Sc₄RhPdGa₂ in R3̄m, No. 166 / r2SCAN / imaginary part of the interband dielectric function at 3 eV 12 / imaginary part of the interband dielectric function at 5 eV 12
ScZrAsP in P4/mmm, No. 123 / r2SCAN / imaginary part of the interband dielectric function at 0.5 eV 6.2 / imaginary part of the interband dielectric function at 0.75 eV 6.7 / imaginary part of the interband dielectric function at 1 eV 8.2 / imaginary part of the interband dielectric function at 1.25 eV 7.7 / imaginary part of the interband dielectric function at 1.5 eV 7.5 / imaginary part of the interband dielectric function at 2 eV 8.7
SrAg10In2 in Fmmm / r2SCAN / imaginary part of the interband dielectric function at 3 eV 3.4 / imaginary part of the interband dielectric function at 5 eV 3.8
LaRhIr in Imma, No. 74 / r2SCAN / imaginary part of the interband dielectric function at 3 eV 17 / imaginary part of the interband dielectric function at 5 eV 9.8
Ca₃Ni₂Cu₂As₄ in P3̄m1, No. 164 / r2SCAN / imaginary part of the interband dielectric function at 0.5 eV 29 / imaginary part of the interband dielectric function at 0.75 eV 11 / imaginary part of the interband dielectric function at 1 eV 5.1 / imaginary part of the interband dielectric function at 1.25 eV 14 / imaginary part of the interband dielectric function at 1.5 eV 14 / imaginary part of the interband dielectric function at 2 eV 7.9
Mg2CuSn in P21/m / r2SCAN / imaginary part of the interband dielectric function at 3 eV 17 / imaginary part of the interband dielectric function at 5 eV 3.8
CaZnSb₂ in Pnma, No. 62 / r2SCAN+rVV10 / imaginary part of the interband dielectric function at 0.5 eV 50 / imaginary part of the interband dielectric function at 0.75 eV 38 / imaginary part of the interband dielectric function at 1 eV 36 / imaginary part of the interband dielectric function at 1.25 eV 22 / imaginary part of the interband dielectric function at 1.5 eV 11 / imaginary part of the interband dielectric function at 2 eV 9.2
Sr₂RhGa in R3m, No. 160 / r2SCAN+rVV10 / imaginary part of the interband dielectric function at 3 eV 5.3 / imaginary part of the interband dielectric function at 5 eV 1.8
Mg₂Ge (magnesium germanide) in P4/nmm, No. 129 / r2SCAN / imaginary part of the interband dielectric function at 3 eV 20 / imaginary part of the interband dielectric function at 5 eV 6.1
Hf4PdGa3 in Pmm2 / r2SCAN / imaginary part of the interband dielectric function at 3 eV 10 / imaginary part of the interband dielectric function at 5 eV 10
BaCaLa₂Pt in P4/mmm, No. 123 / r2SCAN / imaginary part of the interband dielectric function at 3 eV 6.1 / imaginary part of the interband dielectric function at 5 eV 4.0
NiTiSnSe₃ in P2₁/m, No. 11 / r2SCAN+rVV10 / imaginary part of the interband dielectric function at 3 eV 12 / imaginary part of the interband dielectric function at 5 eV 8.7
BaSrPd₂As₄ in Amm2, No. 38 / r2SCAN / imaginary part of the interband dielectric function at 3 eV 7.6 / imaginary part of the interband dielectric function at 5 eV 7.5
BaCaGaGeN in P2₁/m, No. 11 / r2SCAN / imaginary part of the interband dielectric function at 3 eV 11 / imaginary part of the interband dielectric function at 5 eV 7.5
Zr2TiAgC in P4/mmm / r2SCAN / imaginary part of the interband dielectric function at 0.5 eV 15 / imaginary part of the interband dielectric function at 0.75 eV 20 / imaginary part of the interband dielectric function at 1 eV 21 / imaginary part of the interband dielectric function at 1.25 eV 19 / imaginary part of the interband dielectric function at 1.5 eV 22 / imaginary part of the interband dielectric function at 2 eV 16
ScHf2InC in P4/mmm / r2SCAN / imaginary part of the interband dielectric function at 3 eV 26 / imaginary part of the interband dielectric function at 5 eV 7.5
Ta2Nb5Pt in I4/mmm / r2SCAN / imaginary part of the interband dielectric function at 3 eV 14 / imaginary part of the interband dielectric function at 5 eV 14
Pt₃Ag in P4/mmm, No. 123 / r2SCAN / imaginary part of the interband dielectric function at 3 eV 11 / imaginary part of the interband dielectric function at 5 eV 4.5
Mg₂Au₄ZnIn in R3̄m, No. 166 / r2SCAN / imaginary part of the interband dielectric function at 3 eV 4.3 / imaginary part of the interband dielectric function at 5 eV 3.6
YCuGe3 in P2/m / r2SCAN / imaginary part of the interband dielectric function at 0.5 eV 68 / imaginary part of the interband dielectric function at 0.75 eV 47 / imaginary part of the interband dielectric function at 1 eV 38 / imaginary part of the interband dielectric function at 1.25 eV 33 / imaginary part of the interband dielectric function at 1.5 eV 33 / imaginary part of the interband dielectric function at 2 eV 25
Cu2MnInS4 in I-42m / r2SCAN / imaginary part of the interband dielectric function at 3 eV 4.7 / imaginary part of the interband dielectric function at 5 eV 5.2
NiPd₄Cu in P4/mmm, No. 123 / r2SCAN / imaginary part of the interband dielectric function at 0.5 eV 92 / imaginary part of the interband dielectric function at 0.75 eV 63 / imaginary part of the interband dielectric function at 1 eV 41 / imaginary part of the interband dielectric function at 1.25 eV 30 / imaginary part of the interband dielectric function at 1.5 eV 25 / imaginary part of the interband dielectric function at 2 eV 17
YPd₄Ag in F4̄3m, No. 216 / r2SCAN / imaginary part of the interband dielectric function at 0.5 eV 72 / imaginary part of the interband dielectric function at 0.75 eV 47 / imaginary part of the interband dielectric function at 1 eV 34 / imaginary part of the interband dielectric function at 1.25 eV 28 / imaginary part of the interband dielectric function at 1.5 eV 28 / imaginary part of the interband dielectric function at 2 eV 19
LaY₂SnC in P4/mmm, No. 123 / r2SCAN / imaginary part of the interband dielectric function at 0.5 eV 2.0 / imaginary part of the interband dielectric function at 0.75 eV 12 / imaginary part of the interband dielectric function at 1 eV 20 / imaginary part of the interband dielectric function at 1.25 eV 21 / imaginary part of the interband dielectric function at 1.5 eV 17 / imaginary part of the interband dielectric function at 2 eV 12
Y₆RuCu₅ in Cmmm, No. 65 / r2SCAN / imaginary part of the interband dielectric function at 3 eV 7.2 / imaginary part of the interband dielectric function at 5 eV 10
Y2ZnSe in R-3m / r2SCAN / imaginary part of the interband dielectric function at 0.5 eV 28 / imaginary part of the interband dielectric function at 0.75 eV 27 / imaginary part of the interband dielectric function at 1 eV 19 / imaginary part of the interband dielectric function at 1.25 eV 11 / imaginary part of the interband dielectric function at 1.5 eV 12 / imaginary part of the interband dielectric function at 2 eV 11
Sc₄Ir₇Ge₆ in Im3̄m, No. 229 / r2SCAN / imaginary part of the interband dielectric function at 3 eV 23 / imaginary part of the interband dielectric function at 5 eV 9.3
Zr₃RhAu₂Zn₃ in P6̄2m, No. 189 / r2SCAN / imaginary part of the interband dielectric function at 0.5 eV 99 / imaginary part of the interband dielectric function at 0.75 eV 45 / imaginary part of the interband dielectric function at 1 eV 28 / imaginary part of the interband dielectric function at 1.25 eV 17 / imaginary part of the interband dielectric function at 1.5 eV 18 / imaginary part of the interband dielectric function at 2 eV 22
Ca₂Y in P3̄m1, No. 164 / r2SCAN / imaginary part of the interband dielectric function at 3 eV 3.1 / imaginary part of the interband dielectric function at 5 eV 2.4
NiCoS4 in P2/m / r2SCAN+rVV10 / imaginary part of the interband dielectric function at 3 eV 14 / imaginary part of the interband dielectric function at 5 eV 4.8
LaRh₂Bi₂ in P2₁/m, No. 11 / r2SCAN / imaginary part of the interband dielectric function at 3 eV 11 / imaginary part of the interband dielectric function at 5 eV 10
Pd₁₆Se₇ in I4̄3m, No. 217 / r2SCAN / imaginary part of the interband dielectric function at 0.5 eV 37 / imaginary part of the interband dielectric function at 0.75 eV 36 / imaginary part of the interband dielectric function at 1 eV 42 / imaginary part of the interband dielectric function at 1.25 eV 36 / imaginary part of the interband dielectric function at 1.5 eV 24 / imaginary part of the interband dielectric function at 2 eV 14